DFT results

Compound, Symmetry, Case, Theory, Remark, Lowest optical phonon at the zone centre (negative if imaginary) [cm⁻¹]
V2Rh2GaAl, P-6m2, -, MACE-MPA-0 (machine-learned potential), -, -99.26
Y2HfCu6, P6/mmm, -, PET-OMat-S (machine-learned potential), -, 67.87
MoRu4Al3, P4/mmm, -, PBEsol, -, 140.5
β-InSe, -, at 2 GPa, r2SCAN+D3(BJ), -, 23.48
W2B3, Cmcm, -, MACE-MPA-0 (machine-learned potential), -, 54.75
BaPt2Ge, P6_3/mmc, -, SevenNet-l3i5 (machine-learned potential), -, 23.60
C13H6F4O4Se, P2_12_12_1, -, r2SCAN+D3(BJ), -, 11.80
Ti2TaMoNi2, P4mm, -, PBEsol, -, 67.64
Ru2CoAgAl6, Amm2, -, PET-OMat-S (machine-learned potential), -, 60.35
MgTaCo2, Fm-3m, -, EAM (force field), -, 161.8
Co2NbGe2, I4/mmm, -, HSE06, -, 129.3
NbCu4, R-3m, -, PET-OMat-S (machine-learned potential), -, 67.89
CrV2ZnN, P4/mmm, -, PBEsol, -, 105.3
Mo3Pt5, Cmmm, -, MEAM (force field), doubtful: it relaxed to a cell whose proportions differ from the given one's by over 8%, 80.79
MgHgS2, P3m1, -, r²SCAN, -, 47.92
Hf3Mo4N7, C2/m, -, MACE-MPA-0 (machine-learned potential), -, 73.38
DyHgPb, F-43m, -, MACE-MPA-0 (machine-learned potential), -, 71.85
ordered BaRu2As1.5P0.5, Amm2, -, PBEsol, -, 79.03
Cu9Hg2Ge, P4/mmm, -, HSE06, -, 60.89
ordered Mg0.75Hg0.25Se, Pmm2, -, r²SCAN, -, 30.52
CdTiWO6, P-31c, -, PET-MAD-S 1.6 (machine-learned potential), -, -96.36
TiO3, Cmcm, -, GFN1-xTB (tight binding), -, 152.5
C6H14O5, C2, at 4.5 GPa, HSE06+D3(BJ), -, 76.35
Nb5Mn, P4/mmm, -, PET-OMat-S (machine-learned potential), -, 54.61
C6H6BrN, P21/m, at 3 GPa, PET-OMAD-S+D3(BJ) (machine-learned potential), -, 24.96
V2PdNi3, P4/mmm, -, PBEsol, -, 97.45
TaCr2B4, Immm, -, MACE-MPA-0 (machine-learned potential), -, 178.7
SnGeSb, P-3m1, -, PET-MAD-S 1.6 (machine-learned potential), -, 23.23
Pt4In3Tl, Fmmm, -, PET-OMAD-S (machine-learned potential), doubtful: it relaxed to a cell whose proportions differ from the given one's by over 8%, 44.55
Hf5Fe4Au, P4/mmm, -, MACE-MPA-0 (machine-learned potential), -, 29.87
Cr4Zn2CO, P-3m1, -, PBEsol, not the ground state; doubtful, 87.32
Na2UO4, Cmmm, -, GAM, -, -44.93